Computed values

| Compound | Symmetry | Method | Remark | Result |
|---|---|---|---|---|
| LiCa3Cu2As3 | No. 38 | r2SCAN | - | magnetization M 0.00 μB per atom |
| Hg2NI | No. 227 | r2SCAN+rVV10, averaged at 300 K | - | avg. mh* 2.47 m0 |
| MnP-type PdGe | No. 62 | r2SCAN | - | mean absorption cross section per unit volume of a small sphere in water at wavelengths from 700 to 1350 nm 5.7 μm² per μm³; mean absorption cross section per unit volume of a small sphere in water at wavelengths from 400 to 700 nm 13.8 μm² per μm³ |
| La2GeI2 | No. 164 | G0W0 from r2SCAN (with r2SCAN's spin-orbit coupling added) | - | theoretical lowest direct G₀W₀ quasiparticle gap including SOC 0.72 eV; theoretical minimum direct gap minus fundamental gap from G0W0 with spin-orbit coupling 0.17 eV |
| Y2NiO2 | No. 139 | r2SCAN | the magnetic order is undecided | max. atomic moment 0.59 μB; magnetization 0.00 T; absolute DOS spin polarization at EF 0.0 %; energy of the lowest non-ferromagnetic order relative to the ferromagnetic state -2 meV per magnetic atom |
| delafossite AgTaN2 | - | HSE06+D3 | - | theoretical minimum direct band gap 2.05 eV; calculated density 10.07 g/cm³; ΔE vs. competing phases 278 meV/atom |
| NiCuZn | No. 107 | PBEsol | - | formation enthalpy -0.12 eV per atom |
| Nb6SiTe | No. 200 | r2SCAN | - | magnetization M 0.00 μB per atom |